Computed values

amorphous InGaZnO4 generated with a cooling rate of 3 K/ps, In atom (neighbours O at 2.05, 2.13, 2.14, 2.20, 2.24 and 2.64 Å; nearest metal Ga at 2.82 Å; 4.5 Å from the defect) at an O vacancy (charge +1; the missing O was bonded to 1 Ga and 2 Zn; nearest metals Ga at 1.5 Å, Zn at 2.0 Å, Zn at 2.0 Å, Ga at 2.9 Å and Ga at 3.0 Å) | LAK on r²SCAN geometries (remark: not checked against measurements; a learned potential made the glass; the isotropic part lacks core polarization; this form is never the stable one in HSE06) | isotropic hyperfine interaction with the indium-115 nucleus: 57.5 MHz | ¹¹⁵In hyperfine coupling tensor principal component (smallest in magnitude): 55.5 MHz | second-strongest principal hyperfine coupling to the indium-115 nucleus: 55.6 MHz | ¹¹⁵In HFCC (largest-magnitude principal component): 61.3 MHz